- gaseous RhF5I: ωB97M-V//ωB97X-D3(BJ) (remark: spin-contaminated; a ground state's spin is unsure) energy of the quartet relative to the doublet 0.1 kJ/mol
- gaseous ZrF: ωB97M(2)//PBE0-D3(BJ) (remark: a ground state's spin is unsure) energy of the quartet relative to the doublet 16.1 kJ/mol
- gaseous Ir(NH2NH)F5: PBE0-D3(BJ)//ωB97X-D3(BJ) (remark: spin-contaminated; strong spin-orbit coupling is left out) energy of the quartet relative to the doublet 47.5 kJ/mol
- gaseous Ni(CH3N(CH3)CH2CH(CH2)O)(dmap), dmap: 1-dimethylamino-2-propoxide: PW6B95-D3(BJ)//ωB97X-D3(BJ) energy of the quartet relative to the doublet 16.2 kJ/mol
- gaseous Co(NH2NH)Cp: PBE0-D3(BJ)//ωB97X-D3(BJ) energy of the quartet relative to the doublet 15.3 kJ/mol